Calculated properties

the gas-phase dissociation SnCl(OMe)⁻ → SnCl + OCH3⁻ was studied in ωB97M-V//ωB97X-D3(BJ) (remark: not checked against measurements), where its energy change on dissociation at 0 K equals 3.00 eV. Within r²SCAN, the Σ57 (558)[1-10] symmetric tilt grain boundary in bcc Mo is found to have a nearest-neighbour Mo–Mo spacing (minimum) of 2.43 Å. ZrO2 + 3.12 at.% Si (cation basis), orthorhombic Pbca, antipolar (stress-free, one quasi-random Zr31SiO64 cell) was studied in r²SCAN+rVV10, where its average QTAIM atomic charge of Si equals 3.27 e, its average QTAIM atomic charge of Zr equals 2.69 e and its average QTAIM atomic charge of O equals -1.35 e. A Ru interstitial defect in zinc telluride (ZnTe) (with the pure elements as reservoirs) was studied in rev-vdW-DF2 with HSE06 band edges (remark: a lower state may be missing; not checked against measurements), where its formation energy for E_F in the middle of the band gap equals 3.29 eV and its thermodynamically stable charge state at E_F = E_VBM + E_g/2 equals 0.00 e. Within scalar-relativistic CCSD(T), a single gas-phase pair of neutral Fe and Sb atoms (lowest electronic state found, relative to the separate atoms) (remark: not checked against measurements; less sure, as one determinant describes the pair poorly) is found to have an energy relative to the separated atoms at R = 1.2 Å of 67.66 eV and an energy relative to the separated atoms at R = 1.4 Å of 28.77 eV. The reaction HfCl4 → HfCl3* + Cl* at a full inhibitor layer of iodoethane (bound by EtI → C2H4* + I* + ½ H2; 2.7 per nm²), less one molecule per cell, on clean (110) surface of tungsten (1.48 nm² cell, gas at 10 Pa) was studied in transition-state theory on r²SCAN+rVV10 (remark: not checked against measurements; a lower path may exist; from a constrained structure, not a true saddle; the inhibitors move aside, over an unknown barrier; the reference layer relaxed to a lower form; the top may be a constrained point on the way into the layer; with estimated vibrations), where its lg(A/s⁻¹) for the forward reaction of the adsorbed reactant, T = 250 °C equals 13.5 and its common logarithm of the forward reaction rate coefficient (per second, from the adsorbed state) at 250 °C equals 0.3. Within CCSD(T)//ωB97X-D3(BJ), the gas-phase dissociative electron attachment e⁻ + AsF2 → AsF + F⁻ (remark: not checked against measurements) is found to have a 0 K thermochemical threshold energy of 1.20 eV. an O vacancy near the interface of amorphous Al2O3 on amorphous InGaZnO4 (1.5 Å into the amorphous InGaZnO4 from interface 1, at a site bonded to 1 Ga + 2 In) was studied in HISS (remark: one site in one model; a metastable level in HSE06; the glass itself may hold the carrier; a nearby site is lower; a lower state of another sort isn't counted; the carrier is trapped on other atoms nearby; a lower structure may be missing; the same calculation in HSE06 missed its lab check), where its +2/+1 CTL referenced to the VBM of amorphous InGaZnO4 equals 3.46 eV. NH on Rh(111) with 13.9 preadsorbed F atoms per nm² (1.01 nm² cell) was studied in rev-vdW-DF2 (remark: this method missed its lab check on clean surfaces), where its energy of formation from NH3(g) and H2(g) equals 1.25 eV and its E_ads − E_ads(clean surface), positive if weaker equals 1.50 eV. A surface Ga atom (bonded to 3 O, and to O of the adsorbate; 2.0 Å below the adsorbate-free surface's top heavy atom) beside intact adsorbed CO2 on bare amorphous InGaZnO4 (coverage 0.86 per nm²) was studied in HSE06 ΔSCF on r²SCAN+rVV10 geometries (remark: its lab check passed, but had no case like this; one small patch, and a learned potential made the glass; a bond of the surface opens), where its Ga 2p3/2 relative binding energy (substrate line set to zero) equals 0.53 eV. Within r²SCAN molecular dynamics, one impact of a neutral 6.8 eV Xe atom on bare Pt(111) (incident at 45° from the normal, on a line that passes 1.31 Å from Pt at the top and 1.61 Å from Pt at the top, slab at 0 K, depths below the host's highest atom, negative above it) (remark: one trajectory, not a mean) is found to have a depth z of the projectile 1.3 fs into the simulation of -4.24 Å, a depth z of the projectile 24 fs into the simulation of -3.72 Å, a depth z of the projectile 44.4 fs into the simulation of -3.26 Å, a depth z of the projectile 64.8 fs into the simulation of -2.80 Å, a depth z of the projectile 85.7 fs into the simulation of -2.35 Å and a depth z of the projectile 108.4 fs into the simulation of -1.97 Å. Within r²SCAN+rVV10, a surface O atom (bonded to H and Al, and to Mo of the adsorbate; 0.5 Å below the adsorbate-free surface's top heavy atom) beside reacted Mo(NMe2)4 (turned into C8H25MoN4 (with H from the slab, on O)) on amorphous Al2O3 with a surface OH density of 7.2 nm⁻² (coverage 0.90 per nm²) (remark: one small patch, and a learned potential made the glass; the surface is metastable, as it has a lower form; other products may be lower) is found to have a bonded O–H distance of 0.96 Å, a bonded O–Al distance of 1.89 Å and a substrate–adsorbate bond distance d(O–Mo) of 2.16 Å. solid Ga(iPr-guan)(NMe2)2 (molecular crystal, space group P21/c, 4 formula units per primitive cell) was studied in rev-vdW-DF2, where its volumetric mass density equals 1.241 g/cm³ and its unit cell dimension along the unique axis equals 13.708 Å. The reaction [C4H9N]H* + Hf(NMe2)4 → [C4H9N]Hf(NMe2)3* + HNMe2 (Hf(NMe2)4 = tetrakis(dimethylamido)hafnium) at a full inhibitor layer of butylamine (bound by BuNH2 + OH* → C4H10N* + H2O; 4.2 per nm²) on amorphous HfO2 with 6.7 OH per nm² (1.19 nm² cell, gas at 10 Pa) was studied in transition-state theory on rev-vdW-DF2//r²SCAN+rVV10 (remark: not checked against measurements; one patch of a glass that a learned potential made; with estimated vibrations), where its common logarithm of the forward reaction rate coefficient (per second, from the adsorbed state) at 250 °C equals -16.6. HCHO adsorbed on bare Ru(0001) (coverage 0.99 per nm², intact) was studied in r²SCAN+rVV10, where its E_def,surf equals 0.11 eV, its ΔE_def of the adsorbate equals 1.94 eV, its interaction energy of adsorbate and substrate frozen in their adsorbed geometries equals -3.64 eV, its non-local dispersion part of the adsorption energy equals -0.26 eV, its ΔZPE of adsorption equals 0.07 eV and its ω_max of the adsorbate (harmonic) equals 3039 cm-1. the gas-phase reaction Al(CH3)3 + SiH3NHSiH3 → Al(N(SiH3)2)(CH3)2 + CH4 (second reactant: a molecular model of an imide bridge; surface modeled: silicon nitride) was studied in r²SCAN-D4//ωB97X-D3(BJ) (remark: not checked against measurements), where its ΔH_r(T = 298 K) equals -119.4 kJ mol⁻¹.